Calculated properties

r2SCAN+rVV10 run on Ge(100)-(2×1), with one SH and one H on each dimer, and every SH on the same side of the row, band of the S-H stretch of SH bonded to Ge (one mode per cell) at the reacting site before the step S-H* + HfCl4 → S-HfCl3* + HCl, 1.3 nm² cell finished: harmonic normal-mode frequency = 2647 cm-1, ν_anh (Morse estimate) = 2539 cm-1, harmonic wavenumber with deuterium substituted for hydrogen = 1901 cm-1